Computed values

Crystal  Symmetry  Case  Theory  Remark  Overall reaction energy per removed atom [eV]
F-terminated bixbyite In2O3(111) (3.4 F nm⁻²)  -  reaction In* + 3 F* + TMEDA(g) → In vacancy + InF3(TMEDA)(g) (TMEDA = tetramethylethylenediamine) at a top In atom (originally bonded to 3 O and 3 F), 1.78 nm² cell  RPBE//r²SCAN+rVV10  not checked against measurements  2.38
α-AlF3(01-12), five-coordinated site  -  reaction Al* + 3 F* + 3 SiH4(g) → Al vacancy + AlH3(g) + 3 SiH3F(g) at a top Al atom (originally bonded to 5 F), 1.92 nm² cell  HSE06-D3(BJ)//r²SCAN+rVV10  r2SCAN+rVV10 missed its lab check on which materials etch  7.05
bulk MgF2  P42/mnm  etch reaction MgF2(s) + Hhfac(g) → MgF(hfac)(g) + HF(g)  rev-vdW-DF2//r²SCAN+rVV10  only r2SCAN+rVV10 has a lab check's verdict  3.03
fluorinated monoclinic HfO2(-111), with 18.3 F per nm²  -  reaction Hf* + 4 F* + CH3OH(g) → Hf vacancy + HfF3(OCH3)(g) + HF(g) at a top Hf atom (originally bonded to already come out onto the surface, 6.3 Å from its site, and has 6 F), in a rebuilt form of the surface, 1.31 nm² cell  RPBE//r²SCAN+rVV10  r2SCAN+rVV10 missed its lab check on which materials etch; the surface has many rebuilt forms, and lower ones may exist; the surface is metastable, as it has a lower form  1.46